First-principles data

## Y3Cu2Ga (P-3m1)
r²SCAN results
average volume per atom: 21.6 A^3/atom

## ScTiSb (I4/mmm)
r2SCAN+rVV10 results
average volume per atom: 20.8 A^3/atom

## TaVW (Imma)
r²SCAN results
average volume per atom: 16.1 A^3/atom

## Cs2Sb3Te6 (C2/m)
r2SCAN+rVV10 results
average volume per atom: 40.3 A^3/atom